Sr₂Pd₆Ge₃ [P31m, #157], zirconium dopant on a strontium site (Zr_Sr), sublattice concentration 1/6 / PET-OMAD-S (machine-learned potential) / ΔE_sub: 0.45 eV
In₂GaP₃ [P2₁, #4], zinc dopant on a gallium site (Zn_Ga), sublattice concentration 1/4 / r2SCAN+D3(BJ)-ATM / ΔE_sub: 0.98 eV
TaW₅Mo₃ [P1̄, #2], hafnium dopant on a tantalum site (Hf_Ta), sublattice concentration 1/4 / MACE-MPA-0 (machine-learned potential) / ΔE_sub: 0.29 eV
LaAlGeO5 [C2/c], N substituting for O (3-fold site), 1 in 20 / PBEsol / ΔE_sub: 5.52 eV
SiP₂O₇ [P2₁/c, #14], indium dopant on a silicon site (In_Si), sublattice concentration 1/4 / BLYP (remark: doubtful: it includes the strain energy of another functional's geometry) / ΔE_sub: 4.85 eV
In₈PAs₃Sb₄ [Cm, #8], tellurium dopant on an antimony site (Te_Sb) (site 2 of 4), sublattice concentration 1/12 / PET-OMat-S (machine-learned potential) / ΔE_sub: -0.42 eV
TiMoAlN [P6₃mc, #186], antimony dopant on a molybdenum site (Sb_Mo), sublattice concentration 1/8 / PET-OMAD-S (machine-learned potential) / ΔE_sub: 3.60 eV
CaMgSn6 [P4/mmm], Hf substituting for Ca, 1 in 4 / HSE06 / ΔE_sub: 1.15 eV
Ca2In8Ga [Cmmm], Ge substituting for In (site 3 of 3), 1 in 24 / PBEsol / ΔE_sub: 0.27 eV
Sr₃CoZnO₆ [R3̄c, #167], indium dopant on a zinc site (In_Zn), sublattice concentration 1/4 / PBEsol / ΔE_sub: -0.96 eV
Zr₃GeO₈ [I4̄2m, #121], chromium dopant on a germanium site (Cr_Ge), sublattice concentration 1/4 / PBEsol / ΔE_sub: 0.28 eV
Ni₆Cu₃Sn₂Sb [P3̄m1, #164], gold dopant on a nickel site (Au_Ni) (next to 4 Cu, 1 Sb and 3 Sn), sublattice concentration 1/24 / HSE06 / ΔE_sub: 0.74 eV
Pt₂Bi₃Te [P3̄, #147], selenium dopant on a tellurium site (Se_Te), sublattice concentration 1/6 / BEEF-vdW / ΔE_sub: 0.10 eV
Ta₈Pt [Fmmm, #69], zirconium dopant on a tantalum site (Zr_Ta) (next to 8 Ta), sublattice concentration 1/32 / HSE06 (remark: doubtful: it includes the strain energy of another functional's geometry) / ΔE_sub: 0.66 eV
SrCaPb₂Te₄ [P2/m, #10], aluminum dopant on a lead site (Al_Pb) (site 1 of 2), sublattice concentration 1/8 / r2SCAN+rVV10 / ΔE_sub: 1.53 eV
HfGa2-type TiAl₂, lithium dopant on a titanium site (Li_Ti), sublattice concentration 1/8 / PBEsol / ΔE_sub: 1.16 eV